Rh in place of one Cu atom in the top plane of the Cu(100) surface by rev-vdW-DF2 (remark: this method missed its lab check on pure metals) → substitution energy of Rh for Cu relative to bulk Rh and bulk Cu 0.51 eV, segregation energy relative to the equivalent site 5.4 Å below the surface (negative if this site is favored) 0.52 eV
Pd-for-Ta substitution in amorphous TaC, mean over sites by r2SCAN (remark: not checked against measurements; a learned potential made the glass) → substitution energy relative to bulk Pd and bulk Ta 2.11 eV
substitutional Ti at the Mo site 0.1 Å below the Mo/Si-terminated (110) surface of tetragonal MoSi₂ by RPBE on rescaled rev-vdW-DF2 geometries (remark: the same calculation in rev-vdW-DF2 missed its lab check on pure metals) → substitution energy of Ti for Mo relative to bulk Ti and bulk Mo -0.38 eV, segregation energy relative to the equivalent site 4.6 Å below the surface (negative if this site is favored) -0.74 eV
Y-for-Ta substitution in amorphous Ir₄₅Ta₅₅, mean over sites by RPBE on r2SCAN geometries (remark: not checked against measurements; a learned potential made the glass; only 2 sites gave a value) → substitution energy relative to bulk Y and bulk Ta 1.77 eV
one Rh atom filling a single Si vacancy 5.1 Å beneath the Si/Ti-terminated (0001) facet of Ti₅Si₃ by RPBE on rescaled rev-vdW-DF2 geometries (remark: the same calculation in rev-vdW-DF2 missed its lab check on pure metals) → substitution energy of Rh for Si relative to bulk Rh and bulk Si 1.07 eV
Ge_Ti in C49-TiSi₂(021) (Si termination, site depth 1.0 Å), axes a < c < b, Ge relaxes off the site by rev-vdW-DF2 (remark: this method missed its lab check on pure metals; the real surface would probably be partly covered by its own adatoms; metastable, as the impurity lies lower away from the site) → substitution energy of Ge for Ti relative to bulk Ge and bulk Ti 2.57 eV
Al-terminated NiAl(100) with one Ni atom 1.4 Å below the surface replaced by Ga by rev-vdW-DF2 (remark: this method missed its lab check on pure metals; the clean slab may be magnetic; run without spin, though it may be magnetic; metastable, as the impurity lies over 1 eV lower away from the site) → E_sub (Ga from GaH₃(g) − 3/2 H₂(g), Ni to FM bulk Ni) 0.30 eV
one Hf atom filling a single Co vacancy 1.9 Å beneath the Co/Si-terminated (110) facet of CoSi₂, Hf relaxes off the site by RPBE on rescaled rev-vdW-DF2 geometries (remark: the same calculation in rev-vdW-DF2 missed its lab check on pure metals; a host atom moved far off its site; metastable, as the impurity lies lower away from the site) → energy to replace one cobalt atom with hafnium, using solid hafnium and ferromagnetic solid cobalt as reservoirs 1.22 eV, segregation energy relative to the equivalent site 3.8 Å below the surface (negative if this site is favored) -0.97 eV